{"formula": "decomposition of the AlI adsorbate to Al and I adatoms on molybdenum (321)", "xc": "harmonic transition-state theory on rev-vdW-DF2", "remark": "this method missed its lab check on barriers", "log10 of the forward rate coefficient in s⁻¹ at 200 °C": 11.6, "log10 of the forward rate coefficient in s⁻¹ at 300 °C": 11.7, "log10 of the forward rate coefficient in s⁻¹ at 400 °C": 11.7, "log10 kb (s⁻¹ per site, unit coverages) at 300 °C": 8.5, "log10 of the reaction probability per incident gas molecule at 300 °C": 0.0}
{"formula": "cerium-doped HfO2, monoclinic P21/c polymorph, 3.12% cation-site doping", "case": "zero stress, one Hf31CeO64 special quasirandom structure (SQS)", "xc": "r2SCAN+rVV10", "remark": "not checked against measurements", "energy difference from the polar Pca2_1 phase, E − E(Pca2_1) [meV per formula unit]": -36.3}
{"formula": "uncovered (111) face of rhodium", "case": "intact adsorbed EtCOOH, adsorbate coverage of 1.01 per nm²", "xc": "r2SCAN on r2SCAN+rVV10 geometries", "work function Φ of the adsorbate/substrate system [eV]": 4.15}
{"formula": "the second intermediate in the aqueous cleavage of the Si-Si bond of Si(SiH3)(OH)2-SiH3 (a cluster model of silicon) by NH3", "case": "3 further explicit waters, etchant at 1 mol/L, associative path; at this point: with the bond broken and a new group on the center", "xc": "ωB97M-V/SMD//B3LYP-D4", "central Si atomic charge (IAO) [e]": 1.47, "IAO atomic charge on the departing Si atom [e]": -0.26, "Wiberg index of the Si–N bond just formed": 0.57}
{"formula": "zinc-blende AsGa", "sg": "F-43m", "case": "nitrogen at the arsenic position adjacent to a vacancy on the gallium sublattice, charge -2, spin 1/2, about C1 symmetry, nucleus: As with 4 Ga at 2.45 to 2.50 Å, 7.71 Å from the atom with the most spin", "xc": "hybrid DFT (HSE06)", "remark": "the isotropic part lacks core polarization; in a test radical the isotropic part was over 25% off the all-electron value", "smallest-magnitude principal value of the ⁷⁵As hyperfine tensor [MHz]": 5.12, "⁷⁵As principal hyperfine coupling constant of intermediate magnitude [MHz]": 6.02, "⁷⁵As principal hyperfine coupling constant of largest magnitude [MHz]": 47.4}
{"formula": "amorphous gallium-zinc oxide (1:1 Ga:Zn)", "case": "O atom (bonded to 2 Ga and 1 Zn; 2.91 Å from the defect) at an O vacancy holding one H (charge -1; as H on metal; the missing O was bonded to 2 Ga and 1 Zn; nearest metals Ga at 1.9 Å, Zn at 1.9 Å, Ga at 2.4 Å, Zn at 3.2 Å and Ga at 3.3 Å)", "xc": "LAK on r2SCAN geometries", "remark": "such values missed their lab check; a learned potential made the glass; metals trap two of the electrons, and in HSE06 such forms are almost never as stable as charge +1", "C_Q(¹⁷O) [MHz]": 5.50}
{"formula": "amorphous InGaZnO4 with 6.9×10¹⁴ OH/cm²", "case": "reaction [C4H9S]* + Ru(tmm)(CO)3 → [C4H9S]Ru(tmm)(CO)2* + CO (Ru(tmm)(CO)3 = tricarbonyl(trimethylenemethane)ruthenium) at a full inhibitor layer of butanethiol (bound by BuSH + OH* → C4H9S* + H2O; 5.2 per nm²), at a gas pressure of 10 Pa, in a 1.16 nm² simulation cell", "xc": "transition-state theory on optB88-vdW//r2SCAN+rVV10", "remark": "not checked against measurements; a higher saddle may lie on the way; from a constrained structure, not a true saddle; one patch of a glass that a learned potential made; the slab has a lower form; with estimated vibrations", "log₁₀ of the net reaction rate per surface site (s⁻¹) at 150 °C, side reactions ignored": -26.9, "log₁₀ of the net reaction rate per surface site (s⁻¹) at 250 °C, side reactions ignored": -21.9, "log₁₀ of the net reaction rate per surface site (s⁻¹) at 350 °C, side reactions ignored": -18.4}
{"formula": "Ga2O3 in the amorphous state", "case": "Ga atom (bonded to 4 O; to 5 O without the defect; 2.44 Å from the defect) at an O vacancy (charge +2; the missing O was bonded to 4 Ga; nearest metals Ga at 1.9 Å, Ga at 2.1 Å, Ga at 2.4 Å, Ga at 2.6 Å and Ga at 3.1 Å)", "xc": "DFT (r2SCAN)", "remark": "such values missed their lab check; a learned potential made the glass", "quadrupole interaction constant C_Q of the ⁷¹Ga nucleus [MHz]": 14.2, "ηQ": 0.38}
{"formula": "t-ZrO2:Al (P42/nmc) with 6.25% Al on the cation sublattice and 1.56% charge-compensating V_O on the O sublattice", "case": "epitaxial constraint: polar phase (001), biaxial strain -3%, orientation of lowest energy for this phase, 1 SQS, Zr30Al2O63", "xc": "DFT-LDA", "remark": "not checked against measurements", "average high-frequency dielectric constant ε∞": 5.43}
{"formula": "overlayer of F atoms on β-Mo2N(001) (mixed Mo/N termination)", "case": "1.08 nm² of surface per periodic cell", "xc": "optB88-vdW//rev-vdW-DF2", "remark": "not checked against measurements", "average formation energy per adsorbate with respect to F2 gas, 0.9 adsorbates/nm² [eV]": -4.22, "average formation energy per adsorbate with respect to F2 gas, 3.7 adsorbates/nm² [eV]": -4.19, "average formation energy per adsorbate with respect to F2 gas, 5.6 adsorbates/nm² [eV]": -4.17, "average formation energy per adsorbate with respect to F2 gas, 9.3 adsorbates/nm² [eV]": -3.98, "average formation energy per adsorbate with respect to F2 gas, 11.1 adsorbates/nm² [eV]": -3.94, "average formation energy per adsorbate with respect to F2 gas, 13.0 adsorbates/nm² [eV]": -3.72}
{"formula": "Mo-site Na in free-standing 2H-MoS2 single layer", "xc": "dielectric-dependent range-separated hybrid r2SCAN", "highest thermodynamically stable charge state [e]": 1, "lowest stable charge state [e]": -2}
{"formula": "a 5-layer stack of WSe2 in AbA BcB CbC BaB AcA stacking", "case": "sites lettered from the bottom, anions in capitals", "xc": "DFT-LDA", "remark": "not checked against measurements", "energy of the valence band top measured from the vacuum level above [eV]": -5.160, "conduction band edge with respect to the vacuum level above the slab [eV]": -4.222}
{"formula": "Al_Ta defect 4.6 Å below the Ta(110) surface", "xc": "r2SCAN+rVV10 on rescaled rev-vdW-DF2 geometries", "remark": "the same calculation in rev-vdW-DF2 missed its lab check on pure metals", "substitutional energy of Al at the Ta site (μ_Al and μ_Ta from the pure solids) [eV]": -0.44}
{"formula": "amorphous indium-gallium oxide (1:1 In:Ga)", "case": "O atom (neighbours Ga at 1.89 Å (which has 4 O), In at 2.05 Å (4 O), In at 2.10 Å (5 O); 2.53 Å from the defect) at an O vacancy (charge +2; the missing O was bonded to 3 In and 1 Ga; nearest metals In at 2.2 Å, Ga at 2.3 Å, In at 2.5 Å, In at 2.6 Å and Ga at 3.8 Å), broadening of 1 eV, energy axis shifted so the ZnO peak matches experiment", "xc": "r2SCAN with half a core hole", "remark": "not checked against measurements; a learned potential made the glass", "O K-edge absorption cross section at the 1st of 3 peaks [Mb]": 1.09, "σ_peak (O K-edge, 2nd of 3 peaks) [Mb]": 1.19, "oxygen K-edge X-ray absorption cross section at peak 3 of 3 [Mb]": 0.41}
{"formula": "hydroxylated (-111) surface of monoclinic ZrO2, with 4.5 bridging OH groups per nm²", "case": "trimethoxy(propyl)silane adsorbed, cell footprint 1.33 nm²", "xc": "r2SCAN+rVV10", "remark": "includes a rearrangement of the surface", "dipole moment change per cell upon adsorption (positive end outward = positive) [e Å]": 0.11, "zero-point energy correction to the adsorption energy [eV]": 0.11, "ΔS_ads^harm at 250 °C, 1 bar [J/(mol K)]": -298}
{"formula": "Co", "sg": "Fm-3m", "case": "diffusion of interstitial hydrogen, ferromagnetically ordered", "xc": "PBEsol on rescaled RPBE geometries", "remark": "the same calculation in RPBE missed its lab check on activation energies", "3D migration energy barrier Em without zero-point correction [eV]": 0.53, "3D diffusion barrier with RPBE zero-point correction [eV]": 0.56}
{"formula": "amorphous SiO2 with 4.1×10¹⁴ OH/cm²", "case": "inhibitor layer of methanesulfonic acid (bound by MeSO3H + OH* → CH3SO3* + H2O), cell footprint 1.45 nm²", "xc": "r2SCAN+rVV10", "remark": "this method missed its lab check on layers' densities and losses; one patch of a glass that a learned potential made; the slab has a lower form", "full-layer coverage, until sites run out or further molecules gain over 0.7 eV less than the first [molecules per nm²]": 3.4}
{"formula": "polar orthorhombic (Pca21) ZrO2 with Ce on 6.25% of the cation sites", "case": "zero external stress, single Zr30Ce2O64 SQS cell, concerted ferroelectric switching via tetragonal geometry", "xc": "HSE06 on r2SCAN+rVV10 geometries", "remark": "not checked against measurements", "ferroelectric switching barrier [meV per formula unit]": 32.2}
{"formula": "product complex of the gas-phase protolysis Al(N(CH3)2)3 + HCOOH → Al(N(CH3)2)2(HCOO) + HN(CH3)2", "case": "spin singlet", "xc": "ωB97X-D3(BJ)", "Al–N separation for the bond that undergoes scission in the reaction [Å]": 2.01, "MBO(Al–N) for the bond broken during the reaction": 0.61, "H–O separation for the bond that undergoes scission in the reaction [Å]": 2.88, "MBO(H–O) for the bond broken during the reaction": 0.00, "distance between the Al and O atoms that become bonded in the reaction [Å]": 1.81, "Al-O MBO (bond formed on reaction)": 0.87}
{"formula": "2H-WS2", "sg": "P63/mmc", "case": "interstitial Mn", "xc": "DD-RSH-CAM", "remark": "a lower state may be missing; a further charge may be stable; this method missed its lab check", "maximum stable charge state, q_max [e]": 2, "minimum stable charge state [e]": 0.00}
{"formula": "O–Si bond cleavage in adsorbed SiO, leaving O* and Si*, on IrAl(110) with mixed Al/Ir termination", "xc": "RPBE//rev-vdW-DF2", "remark": "not checked against measurements; a pose that displaces a surface atom is lower", "ΔrE for separately adsorbed species [eV]": 0.57}
{"formula": "gaseous WCl5", "case": "name: tungsten pentachloride", "xc": "ωB97M-V without VV10//ωB97X-D3(BJ)", "molecular dipole moment [D]": 0.76}
{"formula": "EtNH2 adsorbed on bare NiAl(110)", "case": "molecularly adsorbed at 1.08 per nm²", "xc": "r2SCAN+rVV10", "closest bonding distance of adsorbate N to surface Al [Å]": 2.06, "largest C-N bond length change upon adsorption [Å]": 0.020}
{"formula": "gaseous TiCl4(CO)", "case": "name: carbonyltetrachlorotitanium", "xc": "binary-encounter-Bethe (BEB) theory on Hartree-Fock orbitals with an ωB97M-V threshold", "remark": "not checked against measurements; Hartree-Fock's electronic state may differ from DFT's", "total EI cross section (100 eV) [Å²]": 16.7, "total EI cross section (200 eV) [Å²]": 13.4, "total EI cross section (500 eV) [Å²]": 7.90, "total EI cross section (1000 eV) [Å²]": 4.80}